DFT results

| compound | symmetry | theory | calculated VBM–CBM gap [eV] |
|---|---|---|---|
| Zr2P3S | P4/nmm | r²SCAN+rVV10 | 0.00 |
| lithium aluminum telluride (LiAlTe₂) | P3m1, no. 156 | DFT-HSE06 | 1.05 |